r2SCAN gives Sr2Cd2P3 in C2/m a ρ_calc of 4.77 g/cm3, an energy above the convex hull of competing phases of 11 meV atom⁻¹ and a cohesive energy of 3.16 eV atom⁻¹.
r²SCAN, against HSE06's band edges gives the Cl interstitial (Cl_i) in HfTiO4 in P21212 an EC − ED of 1.94 eV, a defect acceptor level above the valence band edge of 2.40 eV and a deepest defect energy level (above the VBM or below the CBM, whichever is closer) of 1.94 eV.
PBEsol gives the (210) surface of TaTe4 in P4/mcc a γ_surf of 0.22 J/m².
r²SCAN+rVV10 gives AgBi3Te5 in P3m1 a shear modulus μ of 15 GPa and a Young's modulus of elasticity of 39 GPa.
r²SCAN+rVV10 gives the (001) surface of CuAlSnS4 in Imma an ionization energy of 5.91 eV.
r²SCAN+rVV10 gives RuCd3In8Sn4As16 in I-4m2 a theoretical electronic band gap of 0.00 eV.
r²SCAN+rVV10 gives CdBiSb in C2/m a ρ_calc of 8.17 g/cm3, an energy above the convex hull of competing phases of 152 meV atom⁻¹, a cohesive energy of 2.13 eV atom⁻¹ and an electronic DOS g(EF) of 0.26 per eV per atom.
r2SCAN predicts that Y4ZrN5 in I4/m has an elongation of the Wulff shape of 1, a Wulff shape flatness of 1.035, an average surface energy of the equilibrium crystal shape of 1.21 J/m², an energy of formation for a particle 5 nanometres in size of -1.809 eV atom⁻¹ and a Wulff shape sphericity Ψ of 0.81.